SrMg2F6 (11-20) surface (P-31m), 7.9 Å film / r2SCAN / calculated minimum direct energy gap 6.923 eV
Ba4SbTe2Br (100) surface (I4/mmm), 3.4 Å film / GW (G0W0@r2SCAN) / calculated minimum direct energy gap 2.790 eV
InAl4PAs4 (010) surface (Cm), 8.1 Å film / optB86b-vdW / calculated minimum direct energy gap 1.496 eV
Mg2C3 (C2/m), (010) surface, 9.3 Å film / HSE06 / calculated minimum direct energy gap 2.646 eV
RbHS (100) surface (Cmcm), 4.9 Å film / HSE06 / calculated minimum direct energy gap 4.079 eV
Mg2SeTe (R3m) / r2SCAN / calculated minimum direct energy gap 2.384 eV
RbNaS (P4/nmm), (100) surface, 7.0 Å film / sX-LDA / calculated minimum direct energy gap 2.131 eV
Pd3Zn2O8 (110) surface (C2/m), 10.0 Å film / HSE06 / calculated minimum direct energy gap 1.827 eV
Cd3SSeTe (100) surface (Imm2), 4.4 Å film / WC / calculated minimum direct energy gap 1.631 eV
Li3NbO4 (110) surface (Pmn2_1), 8.5 Å film / HSE06 / calculated minimum direct energy gap 6.654 eV
ScGeBiTe4 (R3m) / HSE06 / calculated minimum direct energy gap 1.120 eV
AlSiO3 (10-10) surface (P-31m), 12.3 Å film / PBEsol / calculated minimum direct energy gap 3.713 eV